Task: estimate the HSE06 ΔSCF on r2SCAN geometries result for Mg on B's site next to O on N's site in BN in F-43m (charge 0, atom: O with 3 B at 1.58 Å and 1 Mg at 1.81 Å, part of the defect) (remark: such values missed their lab check).
Answer: O 1s binding energy minus that of oxygen substituting for nitrogen in charge state +1 -0.98 eV

Q: What does r2SCAN ΔSCF give for an O atom (neighbours Zn at 1.97 Å (which has 4 O), In at 2.18 Å (5 O), In at 2.20 Å (6 O), In at 2.25 Å (6 O)) in amorphous In-Ga-Zn-O (In:Ga:Zn = 5:1:3) (defect-free quenched configuration #5) (remark: not checked against measurements; a learned potential made the glass)?
A: The core-electron binding energy shift ΔCEBE of O 1s from the O mean in the defect-free film is -0.19 eV.